formula  case  theory  average length of the Cu–N bonds [Å]  mean bridged Cu-Cu distance [Å]  intermolecular d_min(H···H) [Å]  closest approach of carbon and hydrogen atoms in different molecules [Å]  closest approach of silicon and hydrogen atoms in different molecules [Å]
solid Cu3(C9H24N3Si2)2(hmds) (C9H24N3Si2 has SMILES CN(C)C(=N[Si](C)(C)C)[N-][Si](C)(C)C)  C2/c molecular crystal with 2 formula units in the primitive unit cell  rev-vdW-DF2  1.884  2.697  2.24  2.88  3.46